Calculations on Mg$_{2}$Ni$_{3}$O$_{8}$ (#12) with strained cells' stresses (r2SCAN+U) yield an AMSET input longitudinal modulus of 244 GPa.
Calculations on ordered ZnTe$_{0.5}$S$_{0.5}$ (#122) (temperature: 600, bands: hse06, carriers: electrons, doping: 19) with strained cells' stresses (r2SCAN+rVV10) yield an AMSET input longitudinal modulus of 105 GPa.